Computed values

At the RPBE//rev-vdW-DF2 level, the elementary step HCOOH* → CHOH* + O* over Mo(110) in the presence of 1.7 adsorbed PhEt molecules per nm² (1.75 nm² cell, PhEt: ethylbenzene) (remark: the search may have missed a lower arrangement of the layer; any barrier to entering the layer is left out) shows a transition-state energy referenced to the vapor-phase reactant of 0.02 eV.

According to RPBE//rev-vdW-DF2, the dissociation of Al(CH3)3* into Al(CH3)2* and CH3* on the Ru(0001) surface precovered with CH3 at 5.9 nm⁻² (surface cell area 1.02 nm²) (remark: the layer rearranges into a higher form than its reference, and a lower one may exist) has a transition-state energy referenced to the vapor-phase reactant of 0.91 eV.